DFT results

Calculations on SrZn2As2 (P-3m1) with HSE06+SOC yield a undoped carriers of each sign (600 K) of 9.2e+14 per cm³ and a undoped carriers of each sign (900 K) of 6.2e+16 per cm³.
Calculations on AuCuGa2S4 (I-4) with r²SCAN+SOC (remark: The undoped crystal's own electrons and holes change the coefficient by 10 μV/K or more up to 10¹⁹ per cm³ at 900 K, and the second set's often at heavier doping and lower temperature too. Those values hang on the gap, and on giving electrons and holes the same relaxation time. r2SCAN usually makes a gap too narrow. HSE06 gives these bands a gap of 1.59 eV) yield a undoped carriers of each sign (600 K) of 1.4e+16 per cm³ and a undoped carriers of each sign (900 K) of 4e+17 per cm³.
Calculations on 2H-MoSe2 (P63/mmc) with r²SCAN+SOC (remark: The undoped crystal's own electrons and holes change the coefficient by 10 μV/K or more up to 10¹⁸ per cm³ at 900 K, and the second set's often at heavier doping and lower temperature too. Those values hang on the gap, and on giving electrons and holes the same relaxation time. r2SCAN usually makes a gap too narrow. HSE06 gives these bands a gap of 1.46 eV) yield a undoped carriers of each sign (600 K) of 5.3e+15 per cm³ and a undoped carriers of each sign (900 K) of 3.4e+17 per cm³.
Calculations on AsPSiZn (I2_12_12_1) with HSE06+SOC yield a undoped carriers of each sign (900 K) of 1.1e+15 per cm³.
With r²SCAN+SOC, we obtain for IrPSr (P2_13) (remark: The undoped crystal's own electrons and holes change the coefficient by 10 μV/K or more up to 10²¹ per cm³ at 300 K, up to 10²¹ at 600 K and up to 10²¹ at 900 K, and the second set's often at heavier doping and lower temperature too. Those values hang on the overlap, and on giving electrons and holes the same relaxation time. r2SCAN can close a real gap. HSE06 gives these bands no gap) a undoped carriers of each sign (300 K) of 1.3e+21 per cm³, a undoped carriers of each sign (600 K) of 1.3e+21 per cm³ and a undoped carriers of each sign (900 K) of 1.3e+21 per cm³.
With HSE06+SOC, we obtain for As2CaZn2 (P-3m1) a undoped carriers of each sign (600 K) of 3.7e+14 per cm³ and a undoped carriers of each sign (900 K) of 3.8e+16 per cm³.
Calculations on Al2Pt3Sr (P6/mmm) with HSE06+SOC yield a undoped carriers of each sign (300 K) of 7.2e+21 per cm³, a undoped carriers of each sign (600 K) of 7.3e+21 per cm³ and a undoped carriers of each sign (900 K) of 7.4e+21 per cm³.
Calculations on Hf2Ru3Sb2 (R3m) with r²SCAN+SOC (remark: The undoped crystal's own electrons and holes change the coefficient by 10 μV/K or more up to 10¹⁸ per cm³ at 600 K and up to 10¹⁹ at 900 K, and the second set's often at heavier doping and lower temperature too. Those values hang on the gap, and on giving electrons and holes the same relaxation time. HSE06 gives these bands a gap of 1.05 eV) yield a undoped carriers of each sign (600 K) of 5e+17 per cm³ and a undoped carriers of each sign (900 K) of 8.6e+18 per cm³.
Calculations on ordered Hg0.5Cd0.5S (Pmn2_1) with HSE06+SOC yield a undoped carriers of each sign (900 K) of 1.3e+16 per cm³.
With r²SCAN+SOC, we obtain for PtRb2Te2 (Immm) (remark: The undoped crystal's own electrons and holes change the coefficient by 10 μV/K or more up to 10¹⁹ per cm³ at 900 K, and the second set's often at heavier doping and lower temperature too. Those values hang on the gap, and on giving electrons and holes the same relaxation time. r2SCAN usually makes a gap too narrow. HSE06 gives these bands a gap of 1.57 eV) a undoped carriers of each sign (600 K) of 7.8e+15 per cm³ and a undoped carriers of each sign (900 K) of 5.1e+17 per cm³.
Calculations on Al2HgSe4 (Fd-3m) with r²SCAN+SOC (remark: The undoped crystal's own electrons and holes change the coefficient by 10 μV/K or more up to 10¹⁸ per cm³ at 900 K, and the second set's often at heavier doping and lower temperature too. Those values hang on the gap, and on giving electrons and holes the same relaxation time. r2SCAN usually makes a gap too narrow. HSE06 gives these bands a gap of 1.27 eV) yield a undoped carriers of each sign (600 K) of 5.6e+15 per cm³ and a undoped carriers of each sign (900 K) of 1.8e+17 per cm³.
Calculations on CuSi2P3 (Imm2) with HSE06+SOC yield a undoped carriers of each sign (300 K) of 1.1e+17 per cm³, a undoped carriers of each sign (600 K) of 4.1e+18 per cm³ and a undoped carriers of each sign (900 K) of 1.8e+19 per cm³.
Calculations on Se4Sn2Zr (Pbam) with r²SCAN+SOC (remark: The undoped crystal's own electrons and holes change the coefficient by 10 μV/K or more up to 10¹⁸ per cm³ at 600 K and up to 10¹⁹ at 900 K, and the second set's often at heavier doping and lower temperature too. Those values hang on the gap, and on giving electrons and holes the same relaxation time. r2SCAN usually makes a gap too narrow. HSE06 gives these bands a gap of 0.99 eV) yield a undoped carriers of each sign (600 K) of 1.7e+17 per cm³ and a undoped carriers of each sign (900 K) of 3.1e+18 per cm³.
Calculations on CuHoPb (P6_3mc) with HSE06 hybrid DFT yield a undoped carriers of each sign (300 K) of 4.7e+20 per cm³, a undoped carriers of each sign (600 K) of 4.9e+20 per cm³ and a undoped carriers of each sign (900 K) of 5.2e+20 per cm³.
With HSE06+SOC, we obtain for AuLaO (P4/nmm) a undoped carriers of each sign (300 K) of 5.5e+16 per cm³, a undoped carriers of each sign (600 K) of 3.6e+18 per cm³ and a undoped carriers of each sign (900 K) of 1.9e+19 per cm³.
With HSE06+SOC, we obtain for CdZnTeSe (Cc) a undoped carriers of each sign (900 K) of 7.4e+14 per cm³.
With r²SCAN+SOC, we obtain for CuInSTe (I2_12_12_1) (remark: The undoped crystal's own electrons and holes change the coefficient by 10 μV/K or more up to 10¹⁸ per cm³ at 300 K, up to 10¹⁹ at 600 K and up to 10²⁰ at 900 K, and the second set's often at heavier doping and lower temperature too. Those values, of which some even have their sign reversed, hang on the gap, and on giving electrons and holes the same relaxation time. r2SCAN usually makes a gap too narrow. HSE06 gives these bands a gap of 0.71 eV) a undoped carriers of each sign (300 K) of 9.1e+16 per cm³, a undoped carriers of each sign (600 K) of 1.7e+18 per cm³ and a undoped carriers of each sign (900 K) of 6.9e+18 per cm³.
Calculations on BaAg2ZrS4 (I222) with HSE06+SOC yield a undoped carriers of each sign (900 K) of 3.3e+15 per cm³.
Calculations on ordered Sr0.5Ca0.5As (P-62m) with r²SCAN+SOC (remark: The undoped crystal's own electrons and holes change the coefficient by 10 μV/K or more up to 10¹⁸ per cm³ at 300 K, up to 10¹⁹ at 600 K and up to 10²⁰ at 900 K, and the second set's often at heavier doping and lower temperature too. Those values, of which some even have their sign reversed, hang on the gap, and on giving electrons and holes the same relaxation time. r2SCAN usually makes a gap too narrow. HSE06 gives these bands a gap of 0.57 eV) yield a undoped carriers of each sign (300 K) of 1.5e+17 per cm³, a undoped carriers of each sign (600 K) of 5.9e+18 per cm³ and a undoped carriers of each sign (900 K) of 2.6e+19 per cm³.
Calculations on copper nitride (Cu3N) (Pm-3m) with HSE06+SOC yield a undoped carriers of each sign (600 K) of 2.6e+16 per cm³ and a undoped carriers of each sign (900 K) of 7.1e+17 per cm³.
With HSE06+SOC, we obtain for ZrSe2 (R-3m) a undoped carriers of each sign (600 K) of 6e+16 per cm³ and a undoped carriers of each sign (900 K) of 1.3e+18 per cm³.
Calculations on Ba2O6TeZn (Fm-3m) with r²SCAN+SOC yield a undoped carriers of each sign (900 K) of 8.8e+15 per cm³.
With HSE06+SOC, we obtain for GeHgS (P3m1) a undoped carriers of each sign (600 K) of 1.2e+16 per cm³ and a undoped carriers of each sign (900 K) of 4.5e+17 per cm³.
Calculations on AlCuMg14O16 (P4/mmm) with r²SCAN+SOC (remark: The undoped crystal's own electrons and holes change the coefficient by 10 μV/K or more up to 10¹⁹ per cm³ at 900 K, and the second set's often at heavier doping and lower temperature too. Those values, of which some even have their sign reversed, hang on the gap, and on giving electrons and holes the same relaxation time. r2SCAN usually makes a gap too narrow. HSE06 gives these bands a gap of 2.36 eV) yield a undoped carriers of each sign (600 K) of 1e+16 per cm³ and a undoped carriers of each sign (900 K) of 3.6e+17 per cm³.